{"formula": "H/Si(001)-(2×1), H-covered everywhere but the reaction site", "case": "reaction SiHCl3(g) → SiCl3* + H* (dissociative adsorption) at the two atoms of one dimer (bare Si and bare Si), 2.36 nm² cell", "xc": "r2SCAN+rVV10", "Si-Si distance at the transition state (a bond that the reaction forms) [Å]": 3.07, "H-Si distance at the transition state (a bond that the reaction forms) [Å]": 1.70, "Si-H distance at the transition state (a bond that the reaction breaks) [Å]": 1.58, "lower bound on the transition state's imaginary frequency [cm-1]": 120}